Calculated properties

GGA-PBEsol run on low-cristobalite SiO2(101) (single-silanol coverage: 4.9 nm⁻²), band of the antisymmetric Si-O stretch of O bonded to two Si (one mode per cell) at the reacting site after the step O-H* + SiMe3Cl → O-SiMe2Cl* + CH4, 1.6 nm² supercell (remark: not checked against measurements; the product may have lower forms; rough, from few k-points) finished: infrared intensity (per cell, summed over both in-plane directions) = 33 km/mol
rev-vdW-DF2 run on otherwise H-passivated Si(001)-(2×1) surface, band of the Si-Cl stretch of Cl bonded to Si (the lower in wavenumber of 2 such; 2 modes per cell) at the reacting site after the step SiH2Cl2(g) → SiH2Cl* + Cl* (at the two atoms of one dimer (bare Si and bare C)), 2.4 nm² supercell (remark: not checked against measurements; the product may have lower forms; less sure, as it couples to atoms that were held) finished: infrared intensity (per cell, field normal to the surface) = 19 km/mol
GGA-PBEsol run on β-Si3N4(0001) with 6.0 NH2/nm² and 6.0 NH/nm², band of the N-H stretch of weakly hydrogen-bonded NH bonded to two Si (one mode per cell) at the reacting site before the step N-H* + SiMe3Cl → N-SiMe2Cl* + CH4, 1.5 nm² supercell (remark: not checked against measurements; rough, from few k-points) finished: infrared intensity (per cell, summed over both in-plane directions) = 420 km/mol
rev-vdW-DF2 run on H/Si0.25Ge0.75(001)-(2×1) (covered except at the reacting site), band of the Si-Ge stretch of GeH3 bonded to Si (mixed with the motion of the slab's own bonds; 2 modes per cell) at the reacting site after the step Ge2H6(g) → GeH3* + GeH3* (at the two atoms of one dimer (bare Si and bare Si)), 2.5 nm² supercell (remark: not checked against measurements; the product may have lower forms) finished: infrared intensity (per cell, field normal to the surface) = 0.0 km/mol
GGA-PBEsol run on hydroxylated (-111)-oriented monoclinic HfO2 surface with 2.3 × 10¹⁴ terminal and 2.3 × 10¹⁴ bridging OH per cm², band of the antisymmetric C-O stretch of O bonded to C and Hf (one mode per cell) at the reacting site after the step OH* + CF3COOH → O2CCF3* + H2O, 1.3 nm² supercell (remark: not checked against measurements; the product may have lower forms) finished: infrared intensity (per cell, field normal to the surface) = 0.0 km/mol
GGA-PBEsol run on bare α-Al2O3(0001), band of the antisymmetric Al-O stretch of O bonded to three Al and Hf (mixed with the skeletal bend at Al bonded to six O; one mode per cell) at the reacting site after the step HfCl4 → HfCl3* + Cl*, 1.4 nm² cell (remark: not checked against measurements; the product may have lower forms; rough, from few k-points) finished: infrared intensity (per cell, summed over both in-plane directions) = 100 km/mol
r²SCAN+rVV10 run on Ge(110) covered with hydrogen except at the reacting site, band of the antisymmetric deformation of GeH3 bonded to Ge (2 modes per cell) at the reacting site after the step GeH4(g) → GeH3* + H* (at two bonded surface atoms (bare Ge and bare Ge)), 1.4 nm² supercell (remark: not checked against measurements; this method's intensities are noisy on Si and Ge, and weak ones by twofold or more; the product may have lower forms) finished: infrared intensity (per cell, field normal to the surface) = 3.5 km/mol